Computed values

R-Nb₂O₅, +1% (001) biaxial strain by SevenNet-0 (machine-learned potential) → energy difference ΔE with respect to the unstrained lattice 3.169 meV/atom, average in-plane normal stress (+ tensile, − compressive) 3.457 GPa
SnNiCu₂ (#38), -1% (001) biaxial strain by PET-OMat-S (machine-learned potential) → energy difference ΔE with respect to the unstrained lattice 1.492 meV/atom, average in-plane normal stress (+ tensile, − compressive) -1.719 GPa